Calculated properties

formula  case  method  remark  result
amorphous 1:4:1 indium-gallium-zinc oxide  In atom (bonded to 6 O at 2.05 to 2.40 Å), no defects, quench #5  LAK on r2SCAN geometries  such values missed their lab check, which had only other elements; a learned potential made the glass  ¹¹⁵In NQCC (C_Q) -284 MHz
amorphous 4:1:1 indium-gallium-zinc oxide  In atom (with a share of the trapped electrons; neighbours O at 2.18, 2.22, 2.24 and 2.45 Å; nearest metal Ga at 2.68 Å; 1.72 Å from the defect) at an O vacancy holding one H (charge -1; as H on metal; the missing O was bonded to 1 In and 2 Ga; nearest metals Ga at 1.6 Å, In at 1.7 Å, Ga at 2.1 Å, In at 3.5 Å and In at 3.6 Å)  HSE06 on r2SCAN geometries  such values missed their lab check, which had only other elements; a learned potential made the glass; it may ionize in a larger cell; metals trap two of the electrons, and in HSE06 such forms are almost never as stable as charge +1  ¹¹⁵In NQCC (C_Q) -280 MHz; EFG tensor asymmetry 0.34
amorphous In-Zn-O with In:Zn = 1:5  In atom (bonded to 5 O at 2.13 to 2.23 Å), no defects, quench #4  r2SCAN with semicore states  such values missed their lab check, which had only other elements; a learned potential made the glass; the sign means little, as η is near 1  ¹¹⁵In NQCC (C_Q) 151 MHz
amorphous In-Ga-O with In:Ga = 2:1  In atom (bonded to 5 O at 2.02 to 2.22 Å), no defects, quench #7  LAK on r2SCAN geometries  such values missed their lab check, which had only other elements; a learned potential made the glass  ¹¹⁵In NQCC (C_Q) 316 MHz
amorphous In-Zn oxide (In:Zn = 1:2)  In atom (bonded to 5 O; to 6 O without the defect; 3.77 Å from the defect) at interstitial H (charge -1; as a hydroxyl; nearest metals Zn at 2.2 Å, Zn at 2.4 Å, Zn at 2.5 Å, In at 2.7 Å and In at 2.7 Å)  DFT-r2SCAN  such values missed their lab check, which had only other elements; a learned potential made the glass; metals trap two of the electrons, and in HSE06 such forms are almost never as stable as charge +1; includes a lasting rearrangement of the glass  ¹¹⁵In NQCC (C_Q) 200 MHz; EFG tensor asymmetry 0.41
amorphous In-Zn oxide (In:Zn = 5:1)  In atom (bonded to 5 O; 3.49 Å from the defect) at an O vacancy with one H 2.8 Å away (charge -1; as H on metal; the missing O was bonded to 2 In and 1 Zn; the metals nearest to the vacant site are In at 1.8 Å, Zn at 1.9 Å, In at 2.5 Å, Zn at 2.7 Å and In at 3.6 Å)  HSE06 on r2SCAN geometries  such values missed their lab check, which had only other elements; a learned potential made the glass; it may ionize in a larger cell; metals trap two of the electrons, and in HSE06 such forms are almost never as stable as charge +1  ¹¹⁵In NQCC (C_Q) -137 MHz
amorphous 2:3:1 indium-gallium-zinc oxide  In atom (bonded to 5 O; 3.28 Å from the defect) at an O vacancy (charge 0; the missing O was bonded to 1 In, 1 Ga and 1 Zn; nearest metals In at 1.8 Å, Ga at 2.0 Å, Zn at 2.2 Å, In at 3.3 Å and In at 3.5 Å)  HSE06 on r2SCAN geometries  such values missed their lab check, which had only other elements; a learned potential made the glass; includes a lasting rearrangement of the glass; the sign means little, as η is near 1  ¹¹⁵In NQCC (C_Q) -135 MHz
amorphous 3:1:1 indium-gallium-zinc oxide  In atom (bonded to 6 O; 3.48 Å from the defect) at an O vacancy (charge +2; the missing O was bonded to 3 In and 1 Zn; nearest metals In at 2.5 Å, In at 2.6 Å, Zn at 2.7 Å, In at 2.9 Å and In at 3.4 Å)  DFT-r2SCAN  such values missed their lab check, which had only other elements; a learned potential made the glass; the sign means little, as η is near 1  ¹¹⁵In NQCC (C_Q) -147 MHz; EFG tensor asymmetry 0.90
amorphous In2O3  In atom (bonded to 5 O; 3.28 Å from the defect) at two interstitial H from a split H2 (charge 0; as one H on metal and a hydroxyl; the metals nearest to either H are In at 1.7 Å, In at 2.7 Å, In at 2.8 Å, In at 2.9 Å and In at 3.2 Å)  DFT-r2SCAN  such values missed their lab check, which had only other elements; a learned potential made the glass; includes a lasting rearrangement of the glass  ¹¹⁵In NQCC (C_Q) 145 MHz; EFG tensor asymmetry 0.17
amorphous In-Ga-O with In:Ga = 1:2  In atom (bonded to 6 O; 3.98 Å from the defect) at interstitial H (charge +1; as a hydroxyl; nearest metals Ga at 2.5 Å, In at 2.6 Å, Ga at 2.7 Å, Ga at 2.8 Å and In at 3.2 Å)  HSE06 on r2SCAN geometries  such values missed their lab check, which had only other elements; a learned potential made the glass  ¹¹⁵In NQCC (C_Q) 371 MHz
amorphous In-Ga-O with In:Ga = 1:1  In atom (bonded to 6 O; 2.61 Å from the defect) at interstitial H (charge +1; as a hydroxyl; nearest metals Ga at 2.4 Å, In at 2.6 Å, In at 2.6 Å, In at 2.7 Å and In at 2.9 Å)  LAK on r2SCAN geometries  such values missed their lab check, which had only other elements; a learned potential made the glass  ¹¹⁵In NQCC (C_Q) 146 MHz
amorphous In-Ga-Zn oxide (In:Ga:Zn = 2:1:3)  In atom (bonded to 6 O; 2.82 Å from the defect) at interstitial H (charge -1; as a hydroxyl; nearest metals Zn at 2.4 Å, Ga at 2.4 Å, In at 2.6 Å, In at 2.8 Å and Zn at 3.0 Å)  DFT-r2SCAN  such values missed their lab check, which had only other elements; a learned potential made the glass; metals trap two of the electrons, and in HSE06 such forms are almost never as stable as charge +1  ¹¹⁵In NQCC (C_Q) 155 MHz; EFG tensor asymmetry 0.44
amorphous 5:1:3 indium-gallium-zinc oxide  In atom (bonded to 6 O; 2.33 Å from the defect) at interstitial H (charge -1; as a hydroxyl; nearest metals In at 2.3 Å, Zn at 2.5 Å, In at 2.5 Å, In at 2.7 Å and Zn at 3.0 Å)  HSE06 on r2SCAN geometries  such values missed their lab check, which had only other elements; a learned potential made the glass; metals trap two of the electrons, and in HSE06 such forms are almost never as stable as charge +1; includes a lasting rearrangement of the glass  ¹¹⁵In NQCC (C_Q) 216 MHz
amorphous In-Ga-Zn oxide (In:Ga:Zn = 2:1:2)  In atom (bonded to 5 O; to 4 O without the defect; 3.89 Å from the defect) at an O vacancy (charge +2; the missing O was bonded to 2 In, 1 Ga and 1 Zn; nearest metals Ga at 1.6 Å, Zn at 2.1 Å, In at 2.6 Å, In at 2.8 Å and Zn at 3.4 Å)  LAK on r2SCAN geometries  such values missed their lab check, which had only other elements; a learned potential made the glass  ¹¹⁵In NQCC (C_Q) -358 MHz
amorphous InGaZnO4  In atom (neighbours O at 2.09, 2.15, 2.18, 2.20, 2.23 and 2.30 Å; nearest metal Ga at 3.01 Å; 2.77 Å from the defect) at interstitial H (charge +1; as a hydroxyl; nearest metals Ga at 2.5 Å, Ga at 2.5 Å, In at 2.8 Å, In at 2.8 Å and Ga at 3.2 Å)  LAK on r2SCAN geometries  such values missed their lab check, which had only other elements; a learned potential made the glass; includes a lasting rearrangement of the glass; the sign means little, as η is near 1  ¹¹⁵In NQCC (C_Q) -110 MHz; EFG tensor asymmetry 0.97
amorphous In-Ga oxide (In:Ga = 1:5)  In atom (bonded to 6 O; 3.70 Å from the defect) at an O vacancy holding one H (charge +1; as H on metal; the missing O was bonded to 1 In and 2 Ga; nearest metals Ga at 1.9 Å, Ga at 2.1 Å, In at 2.2 Å, Ga at 3.6 Å and Ga at 3.6 Å)  HSE06 on r2SCAN geometries  such values missed their lab check, which had only other elements; a learned potential made the glass  ¹¹⁵In NQCC (C_Q) 245 MHz
amorphous 3:2:1 indium-gallium-zinc oxide  In atom (bonded to 5 O at 2.10 to 2.25 Å), no defects, quench #7  r2SCAN with semicore states  such values missed their lab check, which had only other elements; a learned potential made the glass  ¹¹⁵In NQCC (C_Q) 267 MHz
amorphous In-Zn-O with In:Zn = 2:1  In atom (bonded to 5 O; 3.65 Å from the defect) at an O vacancy holding one H (charge -1; as H on metal; the missing O was bonded to 3 In and 1 Zn; nearest metals In at 1.9 Å, In at 2.1 Å, In at 2.6 Å, Zn at 2.7 Å and In at 2.9 Å)  HSE06 on r2SCAN geometries  such values missed their lab check, which had only other elements; a learned potential made the glass; it may ionize in a larger cell; metals trap two of the electrons, and in HSE06 such forms are almost never as stable as charge +1  ¹¹⁵In NQCC (C_Q) 208 MHz
amorphous In-Ga oxide (In:Ga = 3:1)  In atom (bonded to 6 O; 3.67 Å from the defect) at an O vacancy with one H 3.6 Å away (charge -1; as H on metal; the missing O was bonded to 3 In and 1 Ga; the metals nearest to the vacant site are Ga at 1.3 Å, In at 1.7 Å, In at 2.6 Å, In at 2.6 Å and In at 3.7 Å)  HSE06 on r2SCAN geometries  such values missed their lab check, which had only other elements; a learned potential made the glass; metals trap two of the electrons, and in HSE06 such forms are almost never as stable as charge +1; the sign means little, as η is near 1  ¹¹⁵In NQCC (C_Q) 158 MHz
amorphous 10:1:1 indium-gallium-zinc oxide  In atom (bonded to 5 O; to 6 O without the defect; 2.37 Å from the defect) at an O vacancy (charge +2; the missing O was bonded to 4 In; nearest metals In at 2.2 Å, In at 2.4 Å, In at 2.7 Å, In at 2.8 Å and In at 3.5 Å)  DFT-r2SCAN  such values missed their lab check, which had only other elements; a learned potential made the glass; the sign means little, as η is near 1  ¹¹⁵In NQCC (C_Q) 165 MHz; EFG tensor asymmetry 0.94
amorphous In-Zn oxide (In:Zn = 1:3)  In atom (bonded to 4 O; to 5 O without the defect; 3.96 Å from the defect) at an O vacancy (charge +2; the missing O was bonded to 1 In and 3 Zn; nearest metals Zn at 2.3 Å, In at 2.3 Å, Zn at 2.6 Å, Zn at 2.7 Å and Zn at 2.7 Å)  LAK on r2SCAN geometries  such values missed their lab check, which had only other elements; a learned potential made the glass  ¹¹⁵In NQCC (C_Q) -268 MHz
amorphous 2:1:1 indium-gallium-zinc oxide  In atom (bonded to 6 O at 2.14 to 2.28 Å), no defects, quench #8  LAK on r2SCAN geometries  such values missed their lab check, which had only other elements; a learned potential made the glass  ¹¹⁵In NQCC (C_Q) -139 MHz
amorphous In-Zn oxide (In:Zn = 1:1)  In atom (bonded to 5 O at 2.09 to 2.19 Å), defect-free, quenched sample 6  LAK on r2SCAN geometries  such values missed their lab check, which had only other elements; a learned potential made the glass  ¹¹⁵In NQCC (C_Q) 323 MHz